Computed values

ScRuFe2O6 in R3, neutral Fe antisite on the Sc site (FeSc), relative to the pure elements, supercell of 40 atoms
functional: DFT-PBE
remark: doubtful
formation energy: 5.4 eV

Zr2Ta3 in R-3m, neutral Ta vacancy (14-fold site), 35-atom cell, Zr-rich
functional: DFT-PBEsol
formation energy: 2.6 eV

Li2Cu2SeTe in P4mm, neutral Te vacancy (VTe), relative to the pure elements, supercell of 24 atoms
functional: DFT-PBEsol
formation energy: 2.0 eV

In2Ga2AsSb3 in P1, neutral In antisite on the Ga site (InGa) (next to 1 As and 3 Sb), relative to the pure elements, supercell of 32 atoms
functional: MACE-MPA-0 (machine-learned potential)
formation energy: 0.1 eV

TiVC2 in R-3m, neutral V vacancy, 28-atom cell, from the pure elements
functional: PET-MAD-S 1.6 (machine-learned potential)
formation energy: 6.2 eV

Zr2InC MAX phase, neutral C vacancy (VC), relative to the pure elements, supercell of 32 atoms
functional: DFT-PBEsol
formation energy: 3.2 eV

MgInAlO4 in Imma, neutral O interstitial, 28-atom cell, from the pure elements
functional: PBE+D3(BJ)
remark: doubtful: it includes the strain energy of another functional's geometry
formation energy: 1.3 eV

MoIr in R-3m, neutral Ir vacancy (VIr), supercell size: 32 atoms, chemical potential limit: Ir-rich
functional: DFT-PBE
remark: doubtful: it includes the strain energy of another functional's geometry
formation energy: 3.1 eV